Relaxed structures from a DFT study of the reaction SiH3CH3* → CH3* + SiH3* on Si-terminated tetragonal WSi2(112) precovered with 6.4 Br per nm²

They can include metastable forms and reference structures, such as a clean host or a free molecule. Learned potentials proposed many of the starting structures, and made any amorphous part.

A slab (Br8Si60W24), relaxed in rev-vdW-DF2 with the first 48 atoms held:
92
Lattice="12.8777 0 0 -3.2607 9.6582 0 0 0 27.5" pbc="T T F"
Si 3.079 3.092 6
Si 9.518 3.092 6
Si -0.154 6.311 6
Si 6.285 6.311 6
Si 3.051 9.531 6
Si 9.49 9.531 6
Si 5.51 2.3 6.67
Si 11.949 2.3 6.67
Si 2.276 5.519 6.67
Si 8.715 5.519 6.67
Si -0.957 8.739 6.67
Si 5.482 8.739 6.67
W 1.479 1.485 7.322
W 7.918 1.485 7.322
W 4.685 4.705 7.322
W 11.124 4.705 7.322
W 1.451 7.924 7.322
W 7.89 7.924 7.322
Si 3.887 0.671 7.973
Si 10.326 0.671 7.973
Si 0.654 3.89 7.973
Si 7.093 3.89 7.973
Si 3.86 7.109 7.973
Si 10.299 7.109 7.973
Si 3.085 3.098 8.643
Si 9.524 3.098 8.643
Si -0.148 6.317 8.643
Si 6.29 6.317 8.643
Si 3.057 9.537 8.643
Si 9.496 9.537 8.643
W 5.493 2.283 9.294
W 11.932 2.283 9.294
W 2.26 5.503 9.294
W 8.699 5.503 9.294
W -0.973 8.722 9.294
W 5.465 8.722 9.294
Si 1.462 1.468 9.946
Si 7.901 1.468 9.946
Si 4.668 4.688 9.946
Si 11.107 4.688 9.946
Si 1.435 7.907 9.946
Si 7.874 7.907 9.946
Si 3.893 0.676 10.616
Si 10.332 0.676 10.616
Si 0.66 3.896 10.616
Si 7.099 3.896 10.616
Si 3.866 7.115 10.616
Si 10.304 7.115 10.616
W 6.278 6.306 11.248
W 3.099 3.074 11.3
W 9.521 3.082 11.266
W -0.165 6.315 11.252
W 3.046 9.535 11.265
W 9.467 9.531 11.282
Si 11.942 2.289 11.872
Si 2.282 5.498 11.883
Si 8.663 5.524 11.902
Si -0.974 8.729 11.866
Si 5.39 8.778 11.892
Si 5.516 2.254 12.075
Si 7.934 1.516 12.626
Si 1.422 7.886 12.558
Si 4.724 4.708 12.661
Si 7.935 7.859 12.699
Si 1.478 1.474 12.756
Si 11.116 4.689 12.767
W 0.663 3.901 13.121
W 3.912 0.604 13.23
W 10.36 0.738 13.24
W 7.163 3.96 13.218
W 3.84 7.113 13.163
W 10.33 7.129 13.182
Si 9.554 3.071 13.819
Si -0.179 6.269 13.845
Si 2.993 3.249 13.865
Si 9.479 9.53 13.867
Si 5.985 8.173 14.12
Si 2.64 9.006 14.335
Si -1.021 8.783 14.354
Si -0.733 2.333 14.494
Si 9.037 5.388 14.511
Si 2.119 5.717 14.541
Si 5.94 5.878 14.46
Si 4.422 1.944 15.211
Br 6.598 2.791 15.589
Br 9.662 0.043 15.847
Br 2.811 9.025 16.634
Br 5.521 5.886 16.708
Br -0.754 2.351 16.757
Br 9.233 5.298 16.763
Br 1.842 5.466 16.774
Br 3.515 1.979 17.247
